Calculated properties

Crystal; System; Method; Remark; C_Q(⁷¹Ga) [MHz]
amorphous InGaZnO4; Ga atom (bonded to 4 O at 1.83 to 1.86 Å), defect-free, quenched sample 4; HSE06 on r2SCAN geometries; "such values missed their lab check; a learned potential made the glass"; 20.5